## In₄Na₂K₃I₉ (Immm)
r2SCAN+rVV10 results
crystal density: 4.30 g/cm³
energy relative to competing phases: 17 meV per atom
cohesive energy: 2.70 eV atom⁻¹

## Ru₃Ni₁₆CoLa₄ (P6̄)
DFT (r2SCAN) results
crystal density: 8.72 g/cm³
energy relative to competing phases: 51 meV per atom
cohesive energy: 4.90 eV atom⁻¹
total DOS at the Fermi energy: 0.88 per eV per atom

## Mg₂CaLi₂GeTe₂ (R3̄m)
r2SCAN+rVV10 results
crystal density: 3.65 g/cm³
energy relative to competing phases: 40 meV per atom
cohesive energy: 3.28 eV atom⁻¹

## Sn₂Pt₃ (Cmcm)
DFT (r2SCAN) results
crystal density: 14.46 g/cm³
energy relative to competing phases: 24 meV per atom
cohesive energy: 5.21 eV atom⁻¹
total DOS at the Fermi energy: 0.35 per eV per atom